Computed values

formula; symmetry; system; theory; result
SnGeBi₄Se₈; -; nanosheet; DFT (PBE); "mean nearest-neighbour distance 2.848 Å; thickness excluding van der Waals radii 10.87 Å; lattice parameter along the a axis 4.152 Å; cell parameter along the b axis 7.185 Å; average distance from the Se site to its first coordination shell 3.014 Å"
BiAlCo₂; No. 4; +1% axial strain along [010] at fixed cross-section; DFT (PBE); "mean nearest-neighbour distance 2.487 Å; minimum first-shell coordination distance d_min of Al 2.405 Å; longest Al bond length in the first coordination shell 2.805 Å"
Sn₂CdMgO₆; No. 146; +1.5% biaxial strain parallel to (112̄0), zero out-of-plane strain; DFT (PBE); "mean nearest-neighbour distance 2.107 Å; minimum first-shell coordination distance d_min of Mg 2.118 Å; longest Mg bond length in the first coordination shell 2.291 Å"
CrTiO₃; No. 155; +3% biaxial strain parallel to (0001), zero out-of-plane strain; DFT (PBE); "mean nearest-neighbour distance 2.040 Å; minimum first-shell coordination distance d_min of Cr 2.028 Å; longest Cr bond length in the first coordination shell 2.067 Å"